Calculated properties

In4Sr3BaAs4 (space group I4mm, #107)
functional: SCAN+rVV10
average DOS within approximately ±0.4 eV of the Fermi level: 0.295 states/eV per atom

BiSc3SbTe (space group P2/m, #10), SL with (m, n) = (1, 1)
functional: HSE12
average DOS within approximately ±0.4 eV of the Fermi level: 0.309 states/eV per atom

InBi (indium bismuthide) (space group P21/m, #11), SL with (m, n) = (2, 2)
functional: SCAN+rVV10
remark: doubtful
average DOS within approximately ±0.4 eV of the Fermi level: 0.316 states/eV per atom

In3AuPt (space group P2/c, #13), SL with (m, n) = (2, 2)
functional: v2-sregTM
average DOS within approximately ±0.4 eV of the Fermi level: 0.313 states/eV per atom